Formula	System	Method	Remark	Binding energy (positive if bound) relative to 2 separate atoms of interstitial H 7.9 Å into the Si (Fermi level at the VBM of Si) [eV]	Binding energy (positive if bound) relative to 2 separate atoms of interstitial H 7.9 Å into the Si (Fermi level at mid-gap of Si) [eV]	Binding energy (positive if bound) relative to 2 separate atoms of interstitial H 7.9 Å into the Si (Fermi level at the CBM of Si) [eV]
a Si vacancy with added 2 H near the interface of HfSiO4 on Si(001)	3.1 Å into the Si from interface 1, the upper (001) face of Si against HfSiO4	HSE06 hybrid DFT	one site in one model; includes a wider rearrangement of the stack; the defect moves or rebonds away from this site; not checked against measurements	2.24	3.37	3.10